Calculated properties

When a sheet of PbSnO2 (+1.5% uniaxial strain along a shortest lattice vector) is calculated with PBEsol, the strain-induced change in total energy is -0.059 meV atom⁻¹ and the uniaxial stress (tension positive) is -0.034 N/m.

When 2H-AuAlO2 (P63/mmc) (+1% biaxial strain in the (0001) plane, other dimensions held) is calculated with PBEsol, the strain-induced change in total energy is 2.480 meV atom⁻¹, the mean biaxial stress (tension positive) is 3.968 GPa and the hole effective mass mh* harmonically averaged over directions is 1.464 m₀.